Calculated properties

Formula, Space group, Method, Remark, Result
Al3 As5 B1 In1, R3m, PET-OMat-S (machine-learned potential), -, shear modulus (VRH average) 35.48 GPa; aggregate Young's modulus Y (VRH) 90.47 GPa; elastic stiffness constant C11 111.6 GPa; elastic stiffness constant C12 42.17 GPa; elastic stiffness constant C13 37.69 GPa; elastic stiffness constant C33 147.5 GPa
half-Heusler HfPtGe, F-43m, PET-OMAD-S (machine-learned potential), -, shear modulus (VRH average) 58.56 GPa; aggregate Young's modulus Y (VRH) 156.3 GPa; elastic stiffness constant C11 212.7 GPa; elastic stiffness constant C12 129.2 GPa; elastic stiffness constant C44 73.49 GPa; isotropic Poisson ratio (VRH) 0.334
Ag2 Br2 Hg1 I2, P1, PET-OMat-S (machine-learned potential), -, shear modulus (VRH average) 4.71 GPa; aggregate Young's modulus Y (VRH) 12.31 GPa; isotropic Poisson ratio (VRH) 0.307; longitudinal wave velocity of the polycrystalline aggregate 1.788 km/s; transverse sound velocity vt of the polycrystalline aggregate 0.943 km/s; Debye characteristic temperature from elastic data 94.06 K
Cs1 H4 Rb3 Se4, P1, MACE-MPA-0 (machine-learned potential), doubtful: it relaxed to a cell whose proportions differ from the given one's by over 8%, shear modulus (VRH average) 5.27 GPa; aggregate Young's modulus Y (VRH) 13.98 GPa; frequency of the highest optical mode at Γ in the computed cell 2286 1/cm; enthalpy of mixing ΔH_mix from the P-1 end members CsHSe and RbHSe 3.112 meV/atom; isotropic Poisson ratio (VRH) 0.327; longitudinal wave velocity of the polycrystalline aggregate 2.523 km/s
N6 Ta5 W1, P-6, PET-OMAD-S (machine-learned potential), -, shear modulus (VRH average) 174.7 GPa; aggregate Young's modulus Y (VRH) 440.8 GPa; elastic stiffness constant C11 496.4 GPa; elastic stiffness constant C12 230.0 GPa; elastic stiffness constant C13 168.4 GPa; elastic stiffness constant C33 651.8 GPa
Ir1 Li1 Nb1, P-62m, PET-OMat-S (machine-learned potential), -, shear modulus (VRH average) 44.86 GPa; aggregate Young's modulus Y (VRH) 123.4 GPa; elastic stiffness constant C11 232.7 GPa; elastic stiffness constant C12 131.0 GPa; elastic stiffness constant C13 123.5 GPa; elastic stiffness constant C33 264.9 GPa
Hf3TiO8, P-43m, PET-OMAD-S (machine-learned potential), -, shear modulus (VRH average) 49.10 GPa; aggregate Young's modulus Y (VRH) 137.6 GPa; elastic stiffness constant C11 385.0 GPa; elastic stiffness constant C12 154.6 GPa; elastic stiffness constant C44 25.38 GPa; isotropic Poisson ratio (VRH) 0.401
Br4 In1 Na1 Tl2, P2/m, PBEsol, -, shear modulus (VRH average) 7.54 GPa; aggregate Young's modulus Y (VRH) 20.16 GPa; isotropic Poisson ratio (VRH) 0.337; longitudinal wave velocity of the polycrystalline aggregate 2.368 km/s; transverse sound velocity vt of the polycrystalline aggregate 1.175 km/s